| crystal | space group | case | method | remark | result | observed |
|---|---|---|---|---|---|---|
| ilmenite-type CdSnO3 | - | point defect P_Sn, 1 out of 8 | r2SCAN+rVV10 | - | theoretical max. energy gap near EF 1.530 eV; theoretical E_gap (HOMO-LUMO) 0.000 eV | undoped CdSnO3 (ilmenite, R-3): band gap 3.07 eV |
| NaSr2LaS4 | P2/m | neutral S vacancy (next to 1 La, 2 Na and 3 Sr), 32-atom cell | r2SCAN+D4 | doubtful: the moment doesn't fit the electron count, so bands are partly filled on this k-mesh | theoretical max. energy gap near EF 1.722 eV; theoretical E_gap (HOMO-LUMO) 0.000 eV | - |
| Al6P2As3Sb | Pm, #6 | point defect Al_Sb^{×}, supercell size: 72 atoms | r2SCAN | - | theoretical max. energy gap near EF 0.302 eV; theoretical E_gap (HOMO-LUMO) 0.302 eV | - |
| CdHg2Se3 | Cc | (010) surface, 13.0 Å film | Stillinger-Weber (force field) | - | surface energy γ 0.65 J m-2 | - |
| ScPb | Pnma | - | MS-B86bl | - | density of electronic states g(E) within roughly 0.4 eV on either side of the Fermi level 0.651 states/eV per atom | - |
| VTiTaO6 | P42nm | neutral Ti-on-V antisite, 36-atom cell | r2SCAN | - | total spin moment ms of the cell 7 Bohr magnetons; maximum site-projected spin moment 1.771 Bohr magnetons | - |
| Ti2Rh | Cmcm, #63 | point defect V_Rh^{×}, Ti-rich limit, 36-atom supercell | r2SCAN+SOC | doubtful: it includes the strain energy of another functional's geometry | formation energy E_f 0.93 eV | - |
| RbMgAgTe2(100) surface | I-4m2, #119 | 13.4 Å slab | HISS+SOC | doubtful: the cells may differ in a second way, such as a distortion that only some of them made, so their differences needn't come from the stated change | theoretical electronic band gap 2.44 eV | - |